First-principles data

Compound	System	Functional	H-H distance at the transition state (a bond that the reaction forms) [Å]	Al-O distance at the transition state (a bond that the reaction forms) [Å]	O-H distance at the transition state (a bond that the reaction breaks) [Å]	Al-H distance at the transition state (a bond that the reaction breaks) [Å]
hydroxylated α-Al2O3(0001), with 15.3 bridging OH per nm²	reaction O-AlH2(NMe3)* + H2O → O-AlH(OH)(NMe3)* + H2 (co-reactant's ligand exchange; following O-H* + AlH3(NMe3) → O-AlH2(NMe3)* + H2; the grafted Al is bonded to one O and one OH of the surface), 1.37 nm² cell	r2SCAN+rVV10	0.84	3.73	1.53	1.90